Simulation summary

[GAM] Al1 Ga1 In1 N4 Sc1 [Pm, #6], 1:1 superlattice (remark: doubtful: the cells may differ in a second way, such as a distortion that only some of them made, so their differences needn't come from the stated change): strong-absorption edge at α = 10 × 10⁴ cm⁻¹ = 3.223 eV